crystal & symmetry & system & theory & remark & result & observed \\
\hline
C$_2$H$_4$B$_2$O$_2$ & No. 15 & neutral V$_{\mathrm{B}}$ defect, B-rich regime & r²SCAN+rVV10 & - & E$_f$ 1.15 eV & - \\
BiLa$_7$N$_{16}$O$_8$Ta$_8$ & No. 42 & - & hybrid DFT (HSE06) & - & magnetization M 0.00 μ_B/atom & - \\
α-dysprosium(III) sulfide & - & - & hybrid DFT (HSE06) & 4f levels left out & computed smallest valence-to-conduction band separation at the same k-point 1.51 eV; computed band gap with SOC 1.45 eV & band gap 1.77 eV (orthorhombic) \\
HfMoTc & No. 74 & (101) surface & DFT (r2SCAN) & - & surface energy σ 2.99 J m⁻² & - \\